Calculated properties

Crystal	Space group	Theory	Remark	Mean electron effective mass [m_e]
ordered InAl0.5Ga0.5O3	Cm	HSE06+D3(BJ)	-	0.29
ordered Al0.5Ga0.5AsO4	I-4m2	r²SCAN+D3(BJ)	-	0.30
Zn2SCl2	P-3m1	TASK	-	0.40
AlGa2AsSe2S	Cm	TASK	-	0.18
NbAl3O7	Cmcm	GGA-PBEsol	doubtful	1.24
NbBiSr2O6	R-3	DFT-LDA	-	0.49
HgAg2SiTe4	Pmn21	r2SCAN meta-GGA	-	0.06
PtSnTi2S8	P3m1	r2SCAN meta-GGA	-	0.93
ordered Ga0.5Al0.5BN2	Cm	r2SCAN meta-GGA	-	0.44
Sr2CdMoO6	I4/m	r2SCAN meta-GGA	-	2.65
PtHfSi	F-43m	r2SCAN meta-GGA	-	1.06
AlIn2YN4	Cmmm	GGA-PBEsol	-	0.12